First-principles data

According to r2SCAN, an O atom (bonded to 1 In and 3 Zn; 3.22 Å from the defect) at an O vacancy (charge 0; the missing O was bonded to 3 In and 1 Zn; nearest metals In at 2.0 Å, In at 2.0 Å, In at 2.7 Å, Zn at 2.7 Å and Zn at 2.9 Å) in amorphous In-Zn oxide (In:Zn = 1:3) (remark: such values missed their lab check; a learned potential made the glass; it may ionize in a larger cell) has an electric quadrupole coupling constant C_Q of the O-17 nucleus of 4.36 MHz and a quadrupolar asymmetry parameter η_Q of 0.72.